Computed values

[PBEsol at r²SCAN's lattice] 4H-SiC (space group P63mc), vanadium (V, which isn't a vacancy) on Si's site next to interstitial H, 4H polytype, charge +1, C1 but nearly Cs symmetry: H–C bond length at the defect = 1.119 Å
[scalar-relativistic LDA] isolated W⁰–Hg⁰ atom pair, state: lowest found, energy reference: free atoms (remark: not checked against measurements): interaction energy at a separation of 0.45 Å = 7770.3 eV, interaction energy at a separation of 0.5 Å = 5430.3 eV, interaction energy at a separation of 0.6 Å = 2774.5 eV, interaction energy at a separation of 0.7 Å = 1533.3 eV, interaction energy at a separation of 0.8 Å = 885.2 eV, interaction energy at a separation of 0.9 Å = 528.2 eV
[RPBE-D3//r²SCAN+rVV10] O2/InP(110) adsorption system with a bare substrate, molecular adsorption, coverage 0.68 nm⁻² (remark: the same calculation in r2SCAN+rVV10 missed its lab check; a bond of the surface opens): adsorption energy, negative when adsorption is favourable = -0.93 eV
[r2SCAN] amorphous In-Ga-Zn oxide (In:Ga:Zn = 2:1:2), Ga atom (bonded to 4 O; 2.45 Å from the defect) at interstitial H (charge -1; as a hydroxyl; nearest metals Zn at 2.3 Å, Ga at 2.5 Å, Ga at 2.5 Å, Zn at 2.6 Å and Zn at 2.8 Å) (remark: not checked against measurements; a learned potential made the glass; metals trap two of the electrons, and in HSE06 such forms are almost never as stable as charge +1; without the cell's charged background, about 0.2 eV higher per unit of positive charge; with the core hole its sign may differ): initial-state Ga 1s core-level shift (CLS) from the mean Ga binding energy in the defect-free film = 0.01 eV, initial-state chemical shift of the Ga 1s XPS binding energy from the same atom's defect-free value = 0.19 eV
[r²SCAN on r²SCAN+rVV10 geometries] α-cristobalite SiO2(101) with 4.9 single silanols per nm², Si atom (in Cl5Si2; bonded to 2 Cl and Si, and to O of the surface) of the adsorbed product of the step O-H* + Si2Cl6 → O-Si(SiCl3)Cl2* + HCl (SiCl3 = trichlorosilyl), coverage 0.61 per nm² (remark: the product may have lower forms): ground-state Bader charge of Si = 2.40 e, q_Bader(Si) with the core hole (hole charge included) = 1.71 e, core-hole-induced increase in the adsorbate's Bader electron count (overestimates CT) = 0.21
[r²SCAN+rVV10 on rev-vdW-DF2 geometries] clean Cu2O(111) surface, ordered monolayer of the thiol C6H5F9S (R-SH → RS* + H*, R = 1H,1H,2H,2H-perfluorohexyl, H* on a surface anion), 2.15 molecules per square nanometre, with 2 in the computational cell (remark: not checked against measurements; a non-stoichiometric surface may be more stable; includes a rearrangement of the surface): energy of reaction per attached molecule starting from the unfunctionalised substrate and the gas (negative if downhill) = -2.75 eV
[rev-vdW-DF2] H_Se point defect in suspended monolayer 1T-SnSe2 (remark: a shallow level, mostly set by the cell's size; depends on the cell's size; such values missed their lab check): (1+/0) level relative to the valence band maximum = 0.41 eV, (1+/0) level's depth below the conduction band minimum = 0.31 eV, (+1/0) charge transition level relative to the vacuum level = -5.77 eV
[PBE0-D3(BJ)/SMD//B3LYP-D4 with no outer waters] the aqueous half-reaction [SnF(OH)5]²⁻ + 2 H⁺ + 2 e⁻ ⇌ [SnF(OH)3]²⁻ + 2 H2O (remark: the same calculation in ωB97M-V/SMD missed its lab check; the method's mean absolute error on like measurements is 0.38 V): standard reduction potential vs. SHE = -0.06 V
[RPBE//rev-vdW-DF2] reaction MoCl4* + Si* → MoCl3* + SiCl* on Si-terminated hexagonal MoSi2(10-11) (remark: this method puts whole depositions too far uphill; the surface itself rearranges): reaction energy E_rxn, non-interacting separate adsorbates = -0.85 eV
[CCSD(T)//ωB97X-D3(BJ)] gas-phase ion-pair dissociation e⁻ + GaOBr → GaO⁺ + Br⁻ + e⁻ (remark: not checked against measurements): 0 K thermochemical limit for the reaction = 9.97 eV
[r²SCAN+rVV10] a free-standing (100) film of 8 cation layers cut from anatase (I41/amd) TiO2, bare (remark: not checked against measurements): effective coordination number (ECN) in cation layer 1 from the surface, top and bottom averaged = 4.5, effective coordination number (ECN) in cation layer 2 from the surface, top and bottom averaged = 5.7, effective coordination number (ECN) in cation layer 3 from the surface, top and bottom averaged = 5.9, effective coordination number (ECN) in cation layer 4 from the surface, top and bottom averaged = 5.9
[r²SCAN+rVV10] a free-standing (10-10) film of 6 cation layers cut from wurtzite (P63mc) AlN, 2×1 cell, with 2 HF taken up on each face per 31 Å² cell (remark: not checked against measurements; sensitive to the arrangement of H; the k-mesh can miss a band edge): E_vac − E_VBM averaged over both surfaces = 8.51 eV, electron affinity referenced to the mean vacuum level of the two surfaces = 3.38 eV, theoretical band gap (counting any surface states) = 5.1 eV
[binary-encounter-Bethe (BEB) theory on Hartree-Fock orbitals with an ωB97M-V threshold] gaseous ZrH2, name: zirconium dihydride (remark: not checked against measurements; Hartree-Fock's electronic state may differ from DFT's): peak value of the total electron ionisation cross-section Q_ion = 7.00 Å², electron energy at the ionization cross section maximum = 52 eV
[detailed balance with unit sticking on optB88-vdW//rev-vdW-DF2] RuCl4/RuSi(110) (CsCl-type, Ru/Si-terminated) (remark: the same calculation in rev-vdW-DF2 missed its lab check on binding energies): log10(k_des/s⁻¹) at 200 °C = -26.4, log10(k_des/s⁻¹) at 300 °C = -18.6, log10(k_des/s⁻¹) at 400 °C = -13.2
[ωB97M-V//ωB97X-D3(BJ)] gaseous As(OMe), name: methoxoarsenic (remark: the singlet is spin-contaminated, so the true gap is probably about twice this): singlet energy relative to the triplet (without ZPE) = 0.27 eV
[r²SCAN+rVV10] SiMe3Cl adsorbed on fluorinated bixbyite In2O3(111), with 3.4 bridging F per nm², molecular adsorption, coverage 0.56 nm⁻² (remark: at best metastable, as a reacted form is lower in r2SCAN+rVV10): Q_Bader(adsorbate), net = 0.07 e, E_vac(after adsorption) − E_vac(before adsorption) = -0.67 eV